compound, space group, system, method, remark, result
NbTaC, P3m1, "(11-20) surface, 9.3 Å thin film", GGA-PBE, -, D(E) averaged from about 0.2 eV below to about 0.2 eV above E_F 0.578 states/eV per atom
Fe₃Pt, -, "(111)-oriented film, ~8 Å thick, outermost Pt replaced by Au", GGA-PBEsol, -, D(E) averaged from about 0.2 eV below to about 0.2 eV above E_F 1.100 states/eV per atom; degree of spin polarisation around E_F -66.08 %; maximum site-projected spin moment 2.746 μB
ReMoTa₂S₈, Cm, "two-dimensional crystal, 2 monolayers", vdW-DF, -, D(E) averaged from about 0.2 eV below to about 0.2 eV above E_F 0.342 states/eV per atom
Ni₃Pd₂, C2/m, "(100) surface, 11.0 Å thin film", GGA-PBEsol, -, D(E) averaged from about 0.2 eV below to about 0.2 eV above E_F 1.622 states/eV per atom; degree of spin polarisation around E_F -77.45 %; maximum site-projected spin moment 0.817 μB
HgAg₂Sr, Cmcm, "(001) surface, 7.5 Å thin film", GGA-PBE, -, D(E) averaged from about 0.2 eV below to about 0.2 eV above E_F 0.555 states/eV per atom
WNb, Cmmm, "(100) surface, 8.1 Å thin film", GGA-PBE, -, D(E) averaged from about 0.2 eV below to about 0.2 eV above E_F 1.036 states/eV per atom
3R-CaSi₂, -, "(11-20) surface, 3.8 Å thin film", r²SCAN, -, D(E) averaged from about 0.2 eV below to about 0.2 eV above E_F 0.342 states/eV per atom
rhombohedral Bi, -, "(11-20) surface, 11.5 Å thin film", GGA-PBE, doubtful, D(E) averaged from about 0.2 eV below to about 0.2 eV above E_F 0.126 states/eV per atom
NbTiCN, R3m, "(11-20) surface, 6.1 Å thin film", r²SCAN, -, D(E) averaged from about 0.2 eV below to about 0.2 eV above E_F 0.436 states/eV per atom
1T-TiSe2, P-3m1, "sheet, 2 layers", PBE+D3(BJ), -, D(E) averaged from about 0.2 eV below to about 0.2 eV above E_F 0.282 states/eV per atom
MgAg, R-3m, "(11-20) surface, 4.5 Å film", DFT-LDA, -, D(E) averaged from about 0.2 eV below to about 0.2 eV above E_F 0.450 states/eV per atom
AgCa, Cmcm, "(001) surface, 4.7 Å thin film", WC, doubtful, D(E) averaged from about 0.2 eV below to about 0.2 eV above E_F 0.378 states/eV per atom